First-principles data

PBE0-D3(BJ)//ωB97X-D3(BJ) predicts that gaseous TiHF2 (name: difluorohydridotitanium) (remark: not checked against measurements) has a vertical ionization energy of 9.41 eV, an AIE of 8.98 eV, a vertical electron affinity of 0.94 eV, an adiabatic EA of 1.15 eV and an anion vertical electron detachment energy (VEDE) of 1.46 eV.

PBE0-D3(BJ)//ωB97X-D3(BJ) predicts that the gas-phase dissociative electron attachment e⁻ + MoO2Cl2(OMe2) → MoO2Cl(OMe2) + Cl⁻ (remark: not checked against measurements) has a reaction threshold energy from thermochemistry at 0 K of -0.03 eV.

B2GP-PLYP-D3(BJ)//ωB97X-D3(BJ) predicts that gaseous Co(CO)(NO) (name: carbonyl(nitrosyl)cobalt) (remark: not checked against measurements) has an AIE of 7.19 eV, a vertical electron affinity of 0.76 eV and an adiabatic EA of 1.33 eV.

DFT (r2SCAN) gives substitutional P on Al sites at the Σ3 (112)[1-10] STGB in CsCl-structured RuAl (segregant areal density 1.15 nm^-2) (remark: the solute's site lies off the boundary plane) a smallest distance between an phosphorus atom and any ruthenium atom of 2.37 angstrom, a smallest distance between an phosphorus atom and any aluminum atom of 2.76 angstrom, a Bader charge on the phosphorus solute of -0.39 e and an expansion normal to the boundary relative to the clean boundary of -0.01 angstrom.

DFT (r2SCAN) gives an O atom (bonded to 2 In and 1 Zn; 3.66 Å from the defect) at interstitial H (charge -1; as a hydroxyl; nearest metals Ga at 2.4 Å, In at 2.6 Å, In at 2.7 Å, In at 2.8 Å and In at 3.2 Å) in a-In–Ga–Zn–O with cation ratio In:Ga:Zn = 4:1:1 (remark: such values missed their lab check; a learned potential made the glass; metals trap two of the electrons, and in HSE06 such forms are almost never as stable as charge +1; includes a lasting rearrangement of the glass) an electric quadrupole coupling constant C_Q of the O-17 nucleus of 3.92 MHz and an asymmetry parameter η of the electric field gradient tensor of 0.89.

rev-vdW-DF2 predicts that *CH3CCHCCH2 → *CH3CCHCCH + *H on the Co/Si-terminated CoSi(100) facet has a breaking C-H bond distance at the TS of 1.61 angstrom, a ν‡ (magnitude of the imaginary frequency, fixed slab) of 808 cm-1, a Bader charge on the adsorbate in the transition state (net) of -1.95 e and a ΔE_ZPE‡ for the forward reaction of -0.11 eV.

hybrid DFT (HSE06) predicts that a Rh_Al center in α-Al2O3 [R-3c, no. 167] has a nearest-neighbor Rh-O distance (charge state +2) of 1.89 angstrom, an off-centre displacement of the Rh atom at charge +2 of 0.07 angstrom, a nearest-neighbor Rh-O distance (charge state +1) of 1.93 angstrom, an off-centre displacement of the Rh atom at charge +1 of 0.06 angstrom, a nearest-neighbor Rh-O distance (charge state 0) of 2.00 angstrom and an off-centre displacement of the Rh atom at charge 0 of 0.08 angstrom.

DD-r²SCAN predicts that a Mn_La center in hexagonal La2O3 [P-3m1, no. 164] (total magnetic moment 2 μB for q = +4 and 1 μB for q = +3) (remark: the spin is unsure; may be a broken-symmetry spin state; such values missed their lab check) has an E_rel (q = +4, from the q = +3 geometry) of 1.07 eV, a Huang–Rhys factor S for relaxation in charge state +4 from the geometry of charge state +3 of 44, an effective phonon energy at charge +4, +4/+3 configuration coordinate of 20 meV, an E_rel (q = +3, from the q = +4 geometry) of 1.21 eV, a Huang–Rhys factor S for relaxation in charge state +3 from the geometry of charge state +4 of 46 and an effective phonon energy at charge +3, +4/+3 configuration coordinate of 22 meV.

r²SCAN ΔSCF gives an O atom (of a hydroxyl; neighbours In at 2.02 Å (which has 4 O), In at 2.12 Å (5 O); H at 0.996 Å; 1.0 Å from the defect) at interstitial H (charge +1; as a hydroxyl; nearest metals Zn at 2.4 Å, In at 2.5 Å, In at 2.7 Å, In at 2.7 Å and Zn at 3.6 Å) in low-density amorphous InGaZnO4 (5.24 g/cm³) (remark: a learned potential made the glass; without the cell's charged background, about 0.2 eV higher per unit of positive charge) an E_B(O 1s) − ⟨E_B(O 1s, defect-free film)⟩ of 0.92 eV.

DFT (r2SCAN) predicts that the intrinsic stacking fault (ISF) on (111) in Ru [Fm-3m, no. 225] (in-plane biaxial strain of +2% (positive = tensile)) (remark: not checked against measurements) has a fault energy per unit area of -747 mJ/m².

DFT (PBEsol) gives the tetragonal P42/nmc phase of Hf0.5Zr0.5O2 with Y (6.25% of cation sites) and Ga (6.25% of cation sites), charge-balanced by vacancies on 3.12% of the O sublattice (no applied stress, one SQS realization with cell contents Hf14Zr14Y2Ga2O62) (remark: the same calculation in r2SCAN+rVV10 missed its lab check; the tetragonal cell is distorted, and is tetragonal only on average; the cell is held, and may deform if free) a direction-averaged clamped-strain static permittivity of 43.7, a smallest principal value of ε_r^S (static) of 23.3, a middle eigenvalue of the static dielectric tensor at fixed strain of 46.2 and a largest eigenvalue of the static dielectric tensor at fixed strain of 61.5.

HSE06 on r²SCAN geometries predicts that a Ga atom (bonded to 4 O; 3.30 Å from the defect) at interstitial H (charge -1; as a hydroxyl; nearest metals In at 2.7 Å, In at 2.7 Å, In at 2.7 Å, Ga at 2.8 Å and In at 3.2 Å) in amorphous In-Ga-O with In:Ga = 3:1 (remark: such values missed their lab check; a learned potential made the glass; metals trap two of the electrons, and in HSE06 such forms are almost never as stable as charge +1; includes a lasting rearrangement of the glass) has a ⁷¹Ga quadrupolar coupling constant C_Q of 16.2 MHz.

DFT (r2SCAN) gives B_Ge–O_i in Ge-I (-1 charge state, lattice parameters fixed at experimental values) (remark: such values missed their lab check; one k-point can split like atoms by about 0.3 eV) an initial-state Ge 2p core-level binding energy shift relative to the pristine crystal for an atom 2.3 Å from the defect center of -0.60 eV, an initial-state Ge 2p core-level binding energy shift relative to the pristine crystal for an atom 2.4 Å from the defect center of -0.22 eV, a mean initial-state Ge 2p binding energy shift of 2 atoms at 2.5 Å from the defect centre, relative to the pristine crystal of -0.54 eV, a mean Ge 2p BE shift vs. defect-free bulk in the initial-state approximation (2 atoms 3.7 Å from the defect centre, lower-valued of 2 groups at this distance) of -0.30 eV, a mean Ge 2p BE shift vs. defect-free bulk in the initial-state approximation (2 atoms 3.7 Å from the defect centre, higher-valued of 2 groups at this distance) of -0.20 eV and an initial-state Ge 2p core-level binding energy shift relative to the pristine crystal for an atom 3.9 Å from the defect center of -0.24 eV.

rev-vdW-DF2 gives Ta((CH3)3CN) adsorbed on Al-terminated Al3Ta(110) a nearest-neighbor distance from adsorbate Ta to surface Ta of 2.60 angstrom, a minimum adsorbate–surface Ta–Al distance of 2.72 angstrom, a minimum adsorbate–surface N–Al distance of 1.93 angstrom, a C–C bond length in the adsorbate of 1.54 angstrom, a tantalum–nitrogen bond length in the adsorbate of 1.94 angstrom and a carbon–nitrogen bond length in the adsorbate of 1.47 angstrom.

DD-PBE0 predicts that substitutional N on the O site in amorphous In-Zn-O (In:Zn = 5:1) (on a threefold O site with Zn (1.87, 1.91 Å) and In (2.03 Å) neighbors in the defect-free host, Fermi energy at the conduction band edge, with respect to ½N2 and ½O2) (remark: a learned potential made the glass; not checked against measurements, and a related check on crystals missed; one site in one model) has a formation energy at charge +1 of 4.97 eV and a formation energy at charge -1 of 4.32 eV.

ωB97X-D3(BJ) predicts that gaseous As(OH)3⁺ (doublet, cation of: trihydroxyarsine) has a distance between the central As atom and a coordinating O atom of 1.708 angstrom and an angle subtended at As by two O atoms of 106 degrees.

r²SCAN + SOC predicts that CdCu2 Laves phase [P63/mmc, no. 194] (crystal structure from r2SCAN) has a ballistic-limit conductance per cross-sectional area, current crossing the (0001) plane of 0.693 ×10¹⁵ S/m², a ballistic-limit conductance per cross-sectional area, current crossing the (10-10) plane of 0.800 ×10¹⁵ S/m², a ballistic-limit conductance per cross-sectional area, current crossing the (11-20) plane of 0.827 ×10¹⁵ S/m² and a ballistic-limit conductance per cross-sectional area, current crossing the (10-11) plane of 0.789 ×10¹⁵ S/m².

rev-vdW-DF2//r²SCAN+rVV10 predicts that the reaction SiHCl(g) + H* → SiH2Cl* (insertion in a surface bond) at a surface Si atom on Si(001)-(2×1)-H surface (periodic surface cell, 2.36 nm²) (remark: not checked against measurements) has an adsorption energy before reaction (negative if bound) of -0.81 eV and a reaction energy relative to the separated reactants of -2.25 eV.

DFT (r2SCAN) predicts that zinc-doped wurtzite BeO (4.17% of cation sites) (zero external stress, random alloy modelled by one Be46Zn2O48 SQS, no domain walls) (remark: not checked against measurements) has a piezoelectric coefficient e33 of 0.29 C/m2, a piezoelectric coefficient e31 of -0.18 C/m2, a piezoelectric coefficient e15 of -0.06 C/m2 and an e31,f of -0.24 C/m2.

RPBE ΔSCF on r²SCAN+rVV10 geometries gives a Cl atom (bonded to 3 Cu of the surface; one of 2 alike) of reacted GeCl2 (split into Ge (on Cu) and 2 × Cl (on Cu)) on bare Cu(111) (coverage 1.14 per nm²) (remark: not checked against measurements; other products may be lower) a Cl 2p3/2 binding energy shift relative to Cl bonded to Ge in gas-phase GeCl2 (work function of the adsorbate-free surface added) of -2.61 eV.

rev-vdW-DF2 gives Ta single atom on pristine 1H-phase TaS2 monolayer, free-standing (remark: not checked against measurements) a ΔE‡ for passage through the sheet, relative to the landing site of 2.69 eV.

hybrid DFT (HSE06) predicts that N on O's site next to N on O's site in β-Ga2O3 [C2/m] (in its lowest form at each charge) (remark: its two charges lie on unlike sites or axes; not checked against measurements) has a Fermi level above E_V at which the stable charge state changes between +2 and 0, for a hydrostatic volume change of -1.5% of 1.847 eV, a Fermi level above E_V at which the stable charge state changes between +2 and 0, for a hydrostatic volume change of +1.5% of 1.909 eV, a thermodynamic transition level ε(+2/0) relative to the valence band maximum under -2% biaxial strain in the (001) plane of 2.037 eV, a thermodynamic transition level ε(+2/0) relative to the valence band maximum under +2% biaxial strain in the (001) plane of 1.654 eV, a (+2/0) charge transition level above the VBM at -1% strain under uniaxial stress along [100] of 1.958 eV and a (+2/0) charge transition level above the VBM at +1% strain under uniaxial stress along [100] of 1.796 eV.

DFT (r2SCAN) predicts that an O vacancy with added N near the interface of amorphous Al2O3 on amorphous InGaZnO4 (1.2 Å into the amorphous Al2O3 from interface 1) (remark: one site in one model; includes a wider rearrangement of the stack; a lower structure may be missing; not checked against measurements) has a passivation reaction energy referenced to N2 molecules, with the Fermi level at mid-gap of amorphous InGaZnO4 (negative = exothermic) of 3.06 eV and a ΔE_pass for NH3 → passivated defect + 3/2 H2, E_F at midgap of a-InGaZnO4 (negative = exothermic) of 4.05 eV.

LC-ωPBE-D3(BJ)/SMD//B3LYP-D4 with no outer waters gives the aqueous conversion of [La(HO2)(OH)(H2O)6]⁺ (distorted capped square antiprismatic, singlet, ligand bound by 1 O and 1 OH, protonated at coordinated O) to [La(HO2)(OH)(H2O)5]⁺ (square antiprismatic, singlet, ligand bound by 1 O and 1 OH, protonated at coordinated O) (balanced by liquid water; ligand, in any protonation state: peroxide) (remark: not checked against measurements) a ΔG° at 25 °C of -8.9 kJ mol⁻¹.

DFT (PBEsol) predicts that S_i diffusion in w-AlN (path: the lowest for long-range travel within one plane, charge -2) (remark: depends on the cell's size; a rival form or path lies close; not checked against measurements) has a lowest eigenvalue of the saddle-point elastic dipole tensor relative to the orientation-averaged ground state (positive for lattice expansion) of -2.5 eV, an intermediate principal value of the saddle-point elastic dipole tensor relative to the orientation-averaged ground state (positive = expansive) of 2.8 eV and a max. principal value of the migration dipole tensor, transition state minus orientational average of the ground state (> 0 for expansion) of 20.2 eV.

B2GP-PLYP-D3(BJ)//ωB97X-D3(BJ) predicts that the TiH3⁻ + H dissociation channel of electron attachment to an isolated TiH4 molecule (remark: not checked against measurements) has a reaction threshold energy from thermochemistry at 0 K of 1.18 eV.

hybrid DFT (HSE06) predicts that a Cl_O center in m-ZrO2 (lowest-energy configuration for each charge state) (remark: not checked against measurements) has an E_f(strained) − E_f(unstrained) for q = -1 at E_F = E_VBM, hydrostatic ΔV/V_0 = -1.5% of 129 meV, an E_f(strained) − E_f(unstrained) for q = -1 at E_F = E_VBM, hydrostatic ΔV/V_0 = +1.5% of -146 meV, a formation energy at -2% (001) biaxial strain relative to the unstrained crystal, charge state -1, Fermi level at the valence band maximum of 689 meV, a formation energy at +2% (001) biaxial strain relative to the unstrained crystal, charge state -1, Fermi level at the valence band maximum of -574 meV, a ΔE_f (q = -1, E_F = E_VBM) at -1% strain under uniaxial stress along [100] of 57 meV and a ΔE_f (q = -1, E_F = E_VBM) at +1% strain under uniaxial stress along [100] of -68 meV.

r²SCAN+rVV10 predicts that the removal of one surface atom as MoCl5(g) on single-layer MoS2 after substitution of 5.7 S/nm² by Cl (1.40 nm^2 surface supercell) (remark: not checked against measurements; a rebuilt layer, which a real surface needn't reach; an upper bound) has a removal energy of the most easily removed site found, with surface species providing any ligands of 12.15 eV.

LAK on r²SCAN geometries gives a Ga atom (neighbours O at 1.79, 1.81 and 1.83 Å; nearest metal Zn at 3.04 Å; 1.88 Å from the defect) at an O vacancy (charge +1; the missing O was bonded to 1 Ga and 2 Zn; nearest metals Zn at 1.7 Å, Ga at 1.9 Å, Zn at 2.5 Å, Zn at 3.4 Å and Zn at 3.4 Å) in amorphous Ga-Zn-O with Ga:Zn = 1:2 (remark: not checked against measurements; a learned potential made the glass; the isotropic part lacks core polarization; this form is never the stable one in HSE06) a ⁶⁹Ga Fermi-contact hyperfine constant of 494 MHz, a smallest-magnitude principal value of the ⁶⁹Ga hyperfine tensor of 443 MHz, an intermediate-magnitude principal component of the gallium-69 hyperfine interaction of 444 MHz and a ⁶⁹Ga hyperfine coupling A_zz (largest-magnitude principal value) of 594 MHz.

LAK on r²SCAN geometries gives SiGe (F-43m) with Sn on 0.926% of the Si sites (2.2×10²⁰ cm⁻³) (ordered alloy, periodic array of neutral dopants, at the undoped r2SCAN lattice, no spin-orbit coupling) (remark: the same calculation in HSE06 missed its lab check) a computed ΔE_g on doping (host-like band edges) of -0.011 eV.

transition-state theory on optB88-vdW//r²SCAN+rVV10 predicts that the reaction HfCp2Cl2 → Hf(C5H5)2Cl* + Cl* (HfCp2Cl2 = dichlorobis(cyclopentadienyl)hafnium) on clean TiN(100) (at a gas pressure of 10 Pa, in a 1.16 nm² simulation cell) (remark: r2SCAN+rVV10 missed its lab check on sticking probabilities) has a log k (base 10, k in s⁻¹) for the surface reaction from the adsorbed state at 250 °C of 7.4.

ωB97M-V/SMD//B3LYP-D4 predicts that the aqueous cleavage of the Si-N bond of Si(OH)3-NHSiF3 (a cluster model of silicon nitride) by OH⁻ (3 further explicit waters, etchant at 1 mol/L, associative path) (remark: this method missed its lab check) has an electronic energy of the post-reactive complex measured from the reactants at infinite separation of -114.7 kJ mol⁻¹.